First-principles data

hybrid DFT (HSE06) run on HfMn4As2(100) surface [P42/mnm, #136], thickness t = 3.5 Å (remark: doubtful) finished: work function φ = 4.30 eV
hybrid DFT (HSE06) run on Mo2Ru4CuAl(11-20) surface [R-3m, #166], thickness t = 6.4 Å finished: work function φ = 4.79 eV
v2-sregTM run on NiAs-type TiSe [P63/mmc], (11-20) surface, 10.1 Å film finished: work function φ = 3.93 eV
HSE12s run on BaCu2Ga5(010) surface [Immm, #71], thickness t = 14.2 Å finished: work function φ = 3.94 eV
DFT-PBEsol run on CoPt [I41/amd], (110) surface, 9.2 Å film finished: work function φ = 4.93 eV
DFT (r2SCAN) run on Pt4Ag [C2/m], (001) surface, 12.0 Å film finished: work function φ = 5.74 eV
DFT (r2SCAN) run on VW, (001) film, about 9 Å thick ({110} on the underlying cubic axes), with Ti for the outermost V finished: work function φ = 4.92 eV
hybrid DFT (HSE06) run on CoNi4Cu5(100) surface [C2/m, #12], thickness t = 12.4 Å (remark: doubtful) finished: work function φ = 4.16 eV
DFT-PBEsol run on rutile IrO2(101) surface, thickness t = 7.7 Å finished: work function φ = 5.23 eV
DFT (r2SCAN) run on Sc4PtNi2Au(11-20) surface [R-3m, #166], thickness t = 4.6 Å finished: work function φ = 3.35 eV
hybrid DFT (HSE06) run on Pd4AuSn(110) surface [C2/m, #12], thickness t = 14.2 Å finished: work function φ = 4.69 eV
hybrid DFT (HSE06) run on Mn3Co3Si2 [R3m], (11-20) surface, 3.9 Å film finished: work function φ = 3.92 eV